Calculated properties

| Formula | Space group | Case | expt. | Theory | c-axis κ_lat at 300 K from first-principles Boltzmann transport (r²SCAN) [W m⁻¹ K⁻¹] |
|---|---|---|---|---|---|
| gallium sesquiselenide | No. 12 | temperature: 300 | Ga2Se3 (phase not stated): thermal conductivity = 0.5 W/(m K) (298 K) | r²SCAN+rVV10 | 1.02 |
| InGa2N3 | Cmc21 | temperature: 300 | - | r2SCAN | 68.99 |
| C6Cs3K3Pd2Pt | No. 5 | temperature: 300 | - | r2SCAN | 0.69 |
| ZnBeS2 | R3m | temperature: 300 | - | r2SCAN | 22.69 |
| Al2Cd2CsRbTe6 | No. 15 | temperature: 300 | - | r2SCAN | 0.16 |
| LiRhSiTi | No. 216 | temperature: 300 | - | r2SCAN | 20.97 |
| In2P4SnZn | No. 31 | temperature: 300 | - | r²SCAN+rVV10 | 34.64 |
| BaBeNd2O5 | No. 140 | temperature: 300 | - | r2SCAN | 6.00 |
| Ga3InS4 | No. 62 | temperature: 300 | - | r²SCAN+rVV10 | 3.27 |
| BaBe3O4 | No. 190 | temperature: 300, grain: 20 | - | r2SCAN | 13.27 |
| NiPt3S4 | No. 84 | temperature: 300 | - | r2SCAN | 23.81 |
| AsGaSZn | No. 160 | temperature: 300 | - | r²SCAN+rVV10 | 18.80 |